With r²SCAN+rVV10, we obtain for vanadium on the S site (4-fold site) in triclinic MgS$_{2}$O$_{7}$ (#2) (1/8 substitution) a total spin moment m$_{s}$ of the cell of 1 Bohr magnetons and a largest local spin magnetic moment μ$_{spin}$ of 0.610 Bohr magnetons.
Calculations on trigonal ordered GaAs$_{0.875}$Sb$_{0.125}$ (#156) with HSE06 hybrid DFT yield a theoretical largest eigenvalue gap in the neighborhood of the Fermi level of 0.498 eV and a theoretical highest occupied to lowest unoccupied eigenvalue gap of 0.498 eV.
With r²SCAN+D3(BJ), we obtain for a neutral N vacancy (site 1 of 3) in GaAl5N3As3 (P1) (24-atom cell, from the pure elements) (remark: doubtful: it includes the strain energy of another functional's geometry) a formation enthalpy of 3.01 eV.
Calculations on S on the Se site (SSe) (next to 4 Cr) in tetragonal MgCr$_{5}$Se$_{8}$ (#119) (1/16 substitution) with PBEsol+DMFT yield a max. long-lived d moment (PM state) of 4.140 Bohr magnetons and a largest instantaneous d-electron local moment of 4.251 Bohr magnetons.
With HISS, we obtain for tetragonal Rb$_{2}$NiBr$_{5}$ (#107) an electron band mass of 1.64 mₑ.
With r²SCAN+D4, we obtain for a neutral P vacancy defect (VP) in triclinic SrLa$_{2}$P$_{2}$N$_{6}$ (#2) (33-atom supercell, referenced to the pure elements) a formation enthalpy of 5.36 eV.
Calculations on hexagonal Mg$_{3}$La$_{3}$AuIn$_{2}$ (#189) with PET-OMat-S (machine-learned potential) yield a bulk modulus K of 48 GPa.
With DFT-LDA, we obtain for a neutral Te vacancy defect (VTe) in a sheet of GeTe (supercell size: 36 atoms, chemical potential limit: Ge-rich) (remark: doubtful: it includes the strain energy of another functional's geometry) a formation enthalpy of 1.95 eV.